Calculated properties

Calculations on thermal ALD of Ir on Ir(111) from Ir(CH2CHCH2)3, then CH3OH (doses: 10 Pa for 2 s then 100 Pa for 10 s, with 5 s purges) with a mean-field microkinetic model on optB88-vdW//rev-vdW-DF2 (worse than guessing on published processes) (remark: this model missed its lab check; the precursor already loosens a ligand as it lands; the model has no sink for the precursor's carbon, so any that stays limits growth; no growth of Ir, with solid C favoured; that may be false, as this functional puts deposition too far uphill) yield a net Ir GPC at 300 °C of 0.14 atoms/nm².